Q: What does MS0 give for carbon-site silicon (Si_C) in Zr3C2S in P63/mmc (site fraction 1/16)?
A: The electronic density of states near the Fermi level (within about 0.4 eV) is 0.213 states/eV per atom.

Q: What does HSE06 give for the (010) surface of TiVO4 in P21/m (7.3 Å film)?
A: The electron affinity χ is 4.22 eV.

Q: What does PBEsol give for the (100) surface plane of ScRhAu2 in I4/mmm (5.8 Å slab) (remark: doubtful)?
A: The electronic density of states near the Fermi level (within about 0.2 eV) is 0.802 states/eV per atom.

Task: estimate the HSE06 result for a neutral Sb-on-Al antisite (site 4 of 5) in InAl5P5Sb in Cm (36-atom cell).
Answer: calculated largest gap near E_F 0.824 eV and calculated occupied-unoccupied gap 0.824 eV